r2SCAN run on orthorhombic W2BeB [No. 38] finished: interband ε2 (0.5 eV) = 44, interband ε2 (0.75 eV) = 38, interband ε2 (1 eV) = 30, interband ε2 (1.25 eV) = 23, interband ε2 (1.5 eV) = 23, interband ε2 (2 eV) = 15
r2SCAN run on hexagonal SnNb3S6 [No. 182] finished: interband ε2 (0.5 eV) = 4.7, interband ε2 (0.75 eV) = 2.4, interband ε2 (1 eV) = 1.7, interband ε2 (1.25 eV) = 1.7, interband ε2 (1.5 eV) = 1.0, interband ε2 (2 eV) = 9.3
r2SCAN run on cubic MgTaRu2 [No. 225] finished: interband ε2 (3 eV) = 24, interband ε2 (5 eV) = 11
r2SCAN run on Fe2Rh [P4/mmm] finished: interband ε2 (3 eV) = 20, interband ε2 (5 eV) = 6.5
r2SCAN run on tetragonal CrCoPt2 [No. 139] finished: interband ε2 (0.5 eV) = 88, interband ε2 (0.75 eV) = 49, interband ε2 (1 eV) = 62, interband ε2 (1.25 eV) = 53, interband ε2 (1.5 eV) = 39, interband ε2 (2 eV) = 27
r2SCAN run on tetragonal Sr2Pd4GaSi3 [No. 115] finished: interband ε2 (3 eV) = 3.8, interband ε2 (5 eV) = 5.5
r2SCAN run on Ba2RhZn6 [P-3m1] finished: interband ε2 (3 eV) = 7.4, interband ε2 (5 eV) = 4.4
r2SCAN run on hexagonal BaAu4In6 [No. 187] finished: interband ε2 (3 eV) = 11, interband ε2 (5 eV) = 3.0
r2SCAN run on rhombohedral BaAu4In2Al [No. 166] finished: interband ε2 (3 eV) = 9.6, interband ε2 (5 eV) = 3.4
r2SCAN run on ScZr3P4 [P2/c] finished: interband ε2 (0.5 eV) = 55, interband ε2 (0.75 eV) = 17, interband ε2 (1 eV) = 11, interband ε2 (1.25 eV) = 8.1, interband ε2 (1.5 eV) = 7.0, interband ε2 (2 eV) = 7.8
r2SCAN run on trigonal HfZrCSe [No. 164] finished: interband ε2 (0.5 eV) = 39, interband ε2 (0.75 eV) = 32, interband ε2 (1 eV) = 32, interband ε2 (1.25 eV) = 28, interband ε2 (1.5 eV) = 23, interband ε2 (2 eV) = 12
r2SCAN run on rhombohedral AgAl7 [No. 166] finished: interband ε2 (0.5 eV) = 210, interband ε2 (0.75 eV) = 145, interband ε2 (1 eV) = 88, interband ε2 (1.25 eV) = 61, interband ε2 (1.5 eV) = 40, interband ε2 (2 eV) = 25
r²SCAN+rVV10 run on trigonal AuNb2S4 [No. 156] finished: interband ε2 (0.5 eV) = 0.05, interband ε2 (0.75 eV) = 0.00, interband ε2 (1 eV) = 1.0, interband ε2 (1.25 eV) = 5.5, interband ε2 (1.5 eV) = 5.2, interband ε2 (2 eV) = 4.4
r2SCAN run on orthorhombic MgAu6Al5 [No. 65] finished: interband ε2 (0.5 eV) = 74, interband ε2 (0.75 eV) = 55, interband ε2 (1 eV) = 56, interband ε2 (1.25 eV) = 47, interband ε2 (1.5 eV) = 39, interband ε2 (2 eV) = 20
r2SCAN run on NiPtCu [Imm2] finished: interband ε2 (3 eV) = 12, interband ε2 (5 eV) = 5.1
r2SCAN run on monoclinic YSc2ZrAs4 [No. 10] finished: interband ε2 (3 eV) = 11, interband ε2 (5 eV) = 8.6